Computed values

With HSE06 on r2SCAN geometries, we obtain for a Ga atom (neighbours O at 1.81, 1.86, 1.87 and 1.89 Å; nearest metal Ga at 2.89 Å; 4.01 Å from the defect) at an O vacancy (charge +1; the missing O was bonded to 3 Ga; nearest metals Ga at 1.2 Å, Ga at 1.8 Å, Ga at 3.3 Å, Ga at 3.6 Å and Ga at 3.6 Å) in amorphous indium gallium oxide with an atomic In:Ga ratio of 1:5 (remark: not checked against measurements; a learned potential made the glass; this method's Ga and In couplings were 30 to 70% too small in two measured radicals; the isotropic part lacks core polarization; this form is never the stable one in HSE06) an isotropic ⁶⁹Ga hyperfine interaction A_iso of 376 MHz, a ⁶⁹Ga hyperfine tensor principal component with the smallest absolute value of 364 MHz, a principal value of A(⁶⁹Ga) with the second-largest magnitude of 364 MHz and a ⁶⁹Ga hyperfine tensor eigenvalue of greatest magnitude of 400 MHz.

With r²SCAN, we obtain for an O atom (bonded to 1 Ga and 2 Zn; 3.68 Å from the defect) at an O vacancy (charge 0; the missing O was bonded to 2 In and 1 Zn; nearest metals In at 1.6 Å, In at 1.9 Å, Zn at 3.4 Å, Zn at 3.4 Å and Zn at 3.5 Å) in amorphous InGaZnO4 of low density (5.53 g/cm³) (remark: not checked against measurements; a learned potential made the glass; with the core hole its sign may differ) an initial-state O 1s core-level shift (CLS) from the mean O binding energy in the defect-free film of -0.11 eV and a ΔEB(O 1s, initial state) with respect to the same site in the defect-free cell of -0.09 eV.

Calculations on a free-standing 0.78 nm thick (001) film of MoSi2 (I4/mmm) (6 atomic layers, both faces Si-terminated and cut 1.29 Å above the next Mo layer, with 9.7 Cl atoms/nm² adsorbed in an ordered layer on the top face) with r²SCAN yield an electronic density of states D(EF) per atom of the conducting material of 0.420 states/(eV atom).

With r²SCAN, we obtain for the Al interstitial (Al_i) in fluorite ceria a shortest Al–O bond length, q = +3 of 1.82 Å and a shortest Al–O bond length, q = +2 of 1.81 Å.

Calculations on a substitutional Zn impurity at the C site (Zn_C) in 3C-silicon carbide (F-43m) with r2SCAN with HSE06 band edges yield a charge-state transition level (+2/+1) referenced to the VBM of 1.01 eV, a charge-state transition level (+2/+1) under the CBM of 1.21 eV, a charge-state transition level (+1/0) referenced to the VBM of 1.88 eV and a charge-state transition level (+1/0) under the CBM of 0.34 eV.

Calculations on an adlayer of CH on Al/Ir-terminated IrAl(110) (1.02 nm² cell) with rev-vdW-DF2 (remark: not checked against measurements; the surface itself rearranges) yield an average formation energy per adsorbate at a coverage of 7.8 nm⁻², relative to gas-phase CH4 and H2 of 1.75 eV, an average formation energy per adsorbate at a coverage of 9.8 nm⁻², relative to gas-phase CH4 and H2 of 1.88 eV and an average formation energy per adsorbate at a coverage of 10.8 nm⁻², relative to gas-phase CH4 and H2 of 1.97 eV.

Calculations on gaseous TeH(OtBu) with PBE0-D3(BJ) yield a dipole moment μ of 1.36 D, a highest occupied molecular orbital eigenvalue, ε_HOMO of -6.19 eV, a calculated energy difference between the LUMO and the HOMO of 4.69 eV, a ZPE of 346.5 kJ mol⁻¹, a S°(298 K) of 386 J/(mol K) and a harmonic frequency of the mode with the highest IR intensity of 1207 cm⁻¹.

With r2SCAN-D4//ωB97X-D3(BJ), we obtain for gaseous CaBr (name: calcium monobromide) (remark: not checked against measurements) a vertical ionisation energy (VIE) of 5.93 eV, an adiabatic IP of 5.88 eV, an EA_v of 1.02 eV, an EA_adiab of 1.08 eV and a negative-ion vertical detachment energy of 1.10 eV.

With DD-PBE0 on HSE06 geometries, we obtain for a substitutional B impurity at the Hf site (B_Hf) in monoclinic hafnium oxide (charge 0, spin 1/2, about C1 symmetry, nucleus: O with 3 Hf at 2.11 to 2.23 Å and 1 O at 2.19 Å, with the most spin) a ¹⁷O A_iso of -35.5 MHz, a uniaxial hyperfine constant b of the oxygen-17 nucleus (A∥ = a + 2b) of -103 MHz, a ¹⁷O CQ of -10.6 MHz and an atomic spin population (Voronoi partitioning) of 0.653 electrons.

Calculations on gaseous BHBr2⁻ (doublet, anion of: dibromoborane) with ωB97X-D3(BJ) yield an ω_1 (harmonic, 6 modes in ascending order) of 144 cm⁻¹, an ω_2 (harmonic, 6 modes in ascending order) of 489 cm⁻¹, an ω_3 (harmonic, 6 modes in ascending order) of 560 cm⁻¹, an ω_4 (harmonic, 6 modes in ascending order) of 692 cm⁻¹, an ω_5 (harmonic, 6 modes in ascending order) of 955 cm⁻¹ and an ω_6 (harmonic, 6 modes in ascending order) of 2565 cm⁻¹.

Calculations on the band of the O-H stretch of OH bonded to Ge (3 modes per cell) at the reacting site before the step O-H* + Hf(NEtMe)4 → O-Hf(NEtMe)3* + HNEtMe on Ge(100)-(2×1) surface made up of H–Ge–Ge–OH dimers with all OH groups on one side of the row (simulation cell of 1.3 nm²) with r2SCAN+rVV10 yield a harmonic vibrational frequency of the band's lowest mode of 3755 cm⁻¹ and a highest harmonic normal-mode frequency within the band of 3762 cm⁻¹.

With transition-state theory on r2SCAN+rVV10, we obtain for one H2 molecule in amorphous Ta2O5 (at one cell's bottleneck, in a ring of 5 Ta and 5 O atoms, centred 1.69 Å from the nearest atom of the undisturbed glass, closest contact H to O 1.92 Å) (remark: not checked against measurements; a learned potential made the glass; uncertain by an order of magnitude or more; a real film may be far more permeable) a log10 P at 25 °C for that cell (dilute-gas permeability P in mol/(m·s·Pa)) of -40.8, a log10 P at 200 °C for that cell (dilute-gas permeability P in mol/(m·s·Pa)) of -30.6 and a log10 P at 400 °C for that cell (dilute-gas permeability P in mol/(m·s·Pa)) of -25.5.